Simulation summary

Tc3Mo on amorphous ZrO2
functional: r2SCAN
remark: a learned potential made the glass
work function of the separated electrode: 4.218 eV
W_sep (unrelaxed): 2.676 J/m²

orthorhombic ZrSi(010)/rhombohedral SrSn2As2(0001) stack
functional: r²SCAN+rVV10
work per unit area to separate the interface into two free surfaces: 0.89 J/m²
minimum distance across the interface d_min: 2.78 Å
work function of ZrSi minus that of SrSn2As2: 0.77 eV

junction between AlAs and Al0.125Ga0.875As on a (001) Al0.125Ga0.875As substrate
functional: HSE06 + SOC
CBM of Al0.125Ga0.875As relative to AlAs: -0.025 eV
VBM of AlAs relative to Al0.125Ga0.875As: -0.513 eV
calculated band gap Eg of AlAs: 1.974 eV
calculated band gap Eg of Al0.125Ga0.875As: 1.436 eV

α2-Ti3Al(10-10)/cubic NbC(100) stack
functional: r²SCAN+rVV10
work per unit area to separate the interface into two free surfaces: 3.32 J/m²
minimum distance across the interface d_min: 2.07 Å
work function of Ti3Al minus that of NbC: -0.13 eV

P4/mmm TaRu(101) on Fm-3m PbTe(100)
functional: r²SCAN+rVV10
minimum distance across the interface d_min: 2.80 Å
interfacial dipole: 0.21 eV

junction between GaP and AlAs0.1875P0.8125 on a (001) In0.0625Ga0.9375P substrate
functional: HSE06 + SOC
CBM of AlAs0.1875P0.8125 relative to GaP: -0.534 eV
VBM of GaP relative to AlAs0.1875P0.8125: 0.466 eV
calculated band gap Eg of GaP: 2.149 eV
calculated band gap Eg of AlAs0.1875P0.8125: 2.081 eV

tetragonal Ti5Se4(110)/hexagonal MoS2(0001) stack
functional: r²SCAN+rVV10
remark: this method failed a lab check: work of separation
work per unit area to separate the interface into two free surfaces: 0.46 J/m²

rutile IrO2(101)/cubic InP(110) stack
functional: r²SCAN+rVV10
remark: this method failed a lab check: work of separation
work per unit area to separate the interface into two free surfaces: 1.80 J/m²

orthorhombic Ru5Si3(110) deposited on orthorhombic V2MoO8(010)
functional: r²SCAN+rVV10 with HSE06 band edges
remark: this method failed a lab check: a barrier's change between two metals on one substrate
electron injection barrier: -0.08 eV
hole injection barrier: 2.03 eV

Al0.9375Ga0.0625As/In0.4375Al0.0625Ga0.5P on GaAs(001)
functional: HSE06 + SOC
CBM of In0.4375Al0.0625Ga0.5P relative to Al0.9375Ga0.0625As: 0.085 eV
VBM of Al0.9375Ga0.0625As relative to In0.4375Al0.0625Ga0.5P: 0.005 eV
calculated band gap Eg of Al0.9375Ga0.0625As: 1.968 eV
calculated band gap Eg of In0.4375Al0.0625Ga0.5P: 2.058 eV

ferroelectric orthorhombic ZrO2(110)/fcc Au(110) stack
functional: r²SCAN+rVV10
remark: this method missed its lab check
high-frequency relative permittivity ε∞ of the film normal to the interface: 5.11

Pm-3m TiRu(111) on Pnma La2TiO5(001)
functional: r²SCAN+rVV10
minimum distance across the interface d_min: 1.91 Å
interfacial dipole: 2.06 eV

tetragonal Cu2HgGeS4(110)/orthorhombic GdAlO3(100) stack
functional: r²SCAN+rVV10
work per unit area to separate the interface into two free surfaces: 0.93 J/m²
minimum distance across the interface d_min: 1.87 Å
interfacial dipole: -0.07 eV

PtTeSe/GaS heterobilayer
functional: r²SCAN+rVV10 with HSE06 band edges
CBM of PtTeSe relative to GaS: -0.955 eV

V3Rh on N-terminated diamond(111)
functional: r²SCAN with HSE06 band edges
remark: this method failed its lab check
electron injection barrier: 2.95 eV
hole injection barrier: 2.34 eV

NaTl-type LiGa(111)/antifluorite K2Te(111) stack
functional: r²SCAN+rVV10
remark: this method failed a lab check: work of separation
work per unit area to separate the interface into two free surfaces: 0.44 J/m²

cubic HoTl(110)/trigonal Ag2F(01-11) stack
functional: r²SCAN+rVV10
work per unit area to separate the interface into two free surfaces: 2.59 J/m²
minimum distance across the interface d_min: 2.11 Å
work function of HoTl minus that of Ag2F: -0.79 eV

P63/mmc Ru2B3(10-12) on Pmc21 ScAlN2(010) [wurtzite (10-10)]
functional: r²SCAN+rVV10 with HSE06 band edges
remark: this method failed a lab check: a barrier's change between two metals on one substrate
electron injection barrier: 2.01 eV
hole injection barrier: 2.20 eV

BP(001) with a NiAl overlayer
functional: r²SCAN with HSE06 band edges
remark: this method failed a lab check: a barrier's change between two contacts on one III–V crystal; this method failed a lab check: a barrier's change between two nitrides or other such compounds on Si or Ge
electron injection barrier: 1.31 eV
hole injection barrier: 0.64 eV

junction between β-Al1.25Ga0.75O3 and β-In0.25Ga1.75O3 on a (001) β-Al0.25Ga1.75O3 substrate
functional: a dielectric-dependent hybrid + SOC
CBM of β-In0.25Ga1.75O3 relative to β-Al1.25Ga0.75O3: -1.291 eV
calculated band gap Eg of β-Al1.25Ga0.75O3: 6.407 eV
calculated band gap Eg of β-In0.25Ga1.75O3: 4.898 eV

cubic PbSe(100)/orthorhombic GeAsSe(001)
functional: r²SCAN+rVV10 with HSE06 band edges
VBM of PbSe relative to GeAsSe: 1.26 eV

AlGaN2(000-1) with a Pd2Si overlayer
functional: r²SCAN with HSE06 band edges
remark: this method failed its lab check
electron injection barrier: 2.81 eV
hole injection barrier: 1.37 eV

Sc_Ni at the NiSi2(110)/Si(110) interface, 1.59×10¹⁴ per cm²
functional: r2SCAN
remark: another sort of site lies lower; a lone dopant may differ; an idealized interface; this method failed its lab check
n-type Schottky barrier height: 0.17 eV
p-type SBH: 0.61 eV

ZnO(0001) with a ScSi overlayer
functional: r²SCAN with HSE06 band edges
remark: this method failed its lab check
electron injection barrier: -0.07 eV
hole injection barrier: 2.57 eV